{"compound": "the reaction CH3NH2* → CH2NH2* + H* on Al-terminated Al3Ta(110)", "method": "RPBE//rev-vdW-DF2", "energy barrier for the surface reaction from the adsorbed initial state [eV]": 1.75, "transition-state energy relative to the gas-phase reactant [eV]": 1.14}
{"compound": "loss of one H atom from adsorbed CH₃OH to the Ru(0001) surface, leaving CH₂OH* and H*", "method": "rev-vdW-DF2", "remark": "this method missed its lab check", "energy barrier for the surface reaction from the adsorbed initial state [eV]": 0.66, "transition-state energy relative to the gas-phase reactant [eV]": -0.10}
{"compound": "SiCl₂N(CH₃)₂* dissociation to SiClN(CH₃)₂* + Cl* on the CoSi(100) surface exposing both Co and Si", "method": "r2SCAN+rVV10//rev-vdW-DF2", "remark": "the same calculation in rev-vdW-DF2 missed its lab check; the slab's lower magnetic state isn't used", "energy barrier for the surface reaction from the adsorbed initial state [eV]": 0.54}
{"compound": "reaction Ir(EtCp)(chd)* → Ir(chd)* + (EtCp)* on Ir(111)", "system": "chd: 1,3-cyclohexadiene", "method": "r2SCAN+rVV10//rev-vdW-DF2", "remark": "the same calculation in rev-vdW-DF2 missed its lab check; DFT didn't follow the whole path; the saddle is mainly another motion than the bond's breaking", "energy barrier for the surface reaction from the adsorbed initial state [eV]": 0.38, "transition-state energy relative to the gas-phase reactant [eV]": -1.33}
{"compound": "Ni(CO)₄* → Ni(CO)₃* + CO* on the Ni/Si-terminated NiSi(010) surface (b < a < c)", "method": "r2SCAN+rVV10//rev-vdW-DF2", "remark": "the same calculation in rev-vdW-DF2 missed its lab check; it probably has a faster way to split", "energy barrier for the surface reaction from the adsorbed initial state [eV]": 0.27, "transition-state energy relative to the gas-phase reactant [eV]": -1.67}
{"compound": "the reaction CCCCC* → CCC* + C2* on Rh(111)", "method": "RPBE//rev-vdW-DF2", "energy barrier for the surface reaction from the adsorbed initial state [eV]": 1.50}
{"compound": "SiCl₂N(CH₃)₂* → N(CH₃)₂* + SiCl₂* over the Si-terminated (011) facet of PtSi (b < a < c)", "method": "RPBE//rev-vdW-DF2", "energy barrier for the surface reaction from the adsorbed initial state [eV]": 0.88}
{"compound": "O atom transfer from adsorbed CH₃CCC(CH₃)O to the Al-terminated RuAl(100) surface, leaving CH₃CCCCH₃*", "method": "optB88-vdW//rev-vdW-DF2", "remark": "the same calculation in rev-vdW-DF2 missed its lab check", "energy barrier for the surface reaction from the adsorbed initial state [eV]": 0.94, "transition-state energy relative to the gas-phase reactant [eV]": -2.12}
{"compound": "loss of one H atom from adsorbed CH₃NC(CH₃)O to the Ni(111) surface, leaving CH₃C(O)NCH₂* and H*", "method": "r2SCAN+rVV10//rev-vdW-DF2", "remark": "the same calculation in rev-vdW-DF2 missed its lab check", "energy barrier for the surface reaction from the adsorbed initial state [eV]": 0.65}
{"compound": "the reaction CH3C(CH2)OH* → CH3C(CH)OH* + H* on Mo(110)", "method": "optB88-vdW//rev-vdW-DF2", "remark": "the same calculation in rev-vdW-DF2 missed its lab check", "energy barrier for the surface reaction from the adsorbed initial state [eV]": 0.45, "transition-state energy relative to the gas-phase reactant [eV]": -1.37}
{"compound": "decomposition of surface-bound SiH₃SiH₂SiH₂ to surface-bound SiH₂SiH₂ and SiH₃ on silicon-terminated tetragonal MoSi₂(112)", "method": "r2SCAN+rVV10//rev-vdW-DF2", "remark": "the same calculation in rev-vdW-DF2 missed its lab check", "energy barrier for the surface reaction from the adsorbed initial state [eV]": 0.85}
{"compound": "MoOBr₄(ad) → MoBr₄(ad) + O(ad) on β-Mo₂N(001) (Mo/N-terminated)", "method": "r2SCAN+rVV10//rev-vdW-DF2", "remark": "the same calculation in rev-vdW-DF2 missed its lab check; the path may rise further; a much lower path may exist; only an estimate, as no saddle converged; further bonds break past the saddle", "energy barrier for the surface reaction from the adsorbed initial state [eV]": 1.54, "transition-state energy relative to the gas-phase reactant [eV]": -5.63}
{"compound": "the reaction HBr* → Br* + H* on N-terminated ε-TaN(10-11)", "method": "rev-vdW-DF2", "remark": "this method missed its lab check; the saddle is mainly another motion than the bond's breaking", "energy barrier for the surface reaction from the adsorbed initial state [eV]": 0.13, "transition-state energy relative to the gas-phase reactant [eV]": -0.72}
{"compound": "the reaction SiH2F2* → SiH2F* + F* on Si-terminated NiSi2(111)", "method": "RPBE//rev-vdW-DF2", "energy barrier for the surface reaction from the adsorbed initial state [eV]": 1.19, "transition-state energy relative to the gas-phase reactant [eV]": 1.28}
{"compound": "the reaction SiCl2F* → SiCl2* + F* on Ru/Si-terminated CsCl-type RuSi(110)", "method": "rev-vdW-DF2", "remark": "this method missed its lab check", "energy barrier for the surface reaction from the adsorbed initial state [eV]": 1.10}
{"compound": "the reaction SiH2Br2* → SiH2Br* + Br* on Si-terminated tetragonal WSi2(112)", "method": "RPBE//rev-vdW-DF2", "remark": "the reactant is unbound in this method, so this means little", "energy barrier for the surface reaction from the adsorbed initial state [eV]": 0.25}
{"compound": "reaction Rh(cyclo[CCHCHCHCH])(CO)2* → Rh(CO)2* + cyclo[CCHCHCHCH]* on Si-terminated MnP-type RhSi(011) (axes b < a < c)", "method": "r2SCAN+rVV10//rev-vdW-DF2", "remark": "the same calculation in rev-vdW-DF2 missed its lab check", "energy barrier for the surface reaction from the adsorbed initial state [eV]": 0.55}
{"compound": "OH* → H* + O* on the Si-terminated C49-TiSi₂(021) surface (a < c < b)", "method": "RPBE//rev-vdW-DF2", "energy barrier for the surface reaction from the adsorbed initial state [eV]": 0.98}
{"compound": "Al(C₂H₅)Cl₂* dissociation to Al(C₂H₅)Cl* + Cl* on the RhAl(110) surface exposing both Al and Rh", "method": "r2SCAN+rVV10//rev-vdW-DF2", "remark": "the same calculation in rev-vdW-DF2 missed its lab check", "energy barrier for the surface reaction from the adsorbed initial state [eV]": 0.13, "transition-state energy relative to the gas-phase reactant [eV]": -2.07}
{"compound": "the reaction SiH2Cl* → SiHCl* + H* on Si-terminated NbSi2(10-12)", "method": "optB88-vdW//rev-vdW-DF2", "remark": "the same calculation in rev-vdW-DF2 missed its lab check", "energy barrier for the surface reaction from the adsorbed initial state [eV]": 0.16}
{"compound": "reaction Al(N(CH3)2)2(CH3)* → Al(N(CH3)2)(CH3)* + N(CH3)2* on Al-terminated Al3Ti(110)", "method": "r2SCAN+rVV10//rev-vdW-DF2", "remark": "the same calculation in rev-vdW-DF2 missed its lab check", "energy barrier for the surface reaction from the adsorbed initial state [eV]": 0.82, "transition-state energy relative to the gas-phase reactant [eV]": -1.98}
{"compound": "the reaction CH3N* → CH2N* + H* on Si-terminated IrSi(011) (axes b < a < c)", "method": "RPBE//rev-vdW-DF2", "energy barrier for the surface reaction from the adsorbed initial state [eV]": 0.40}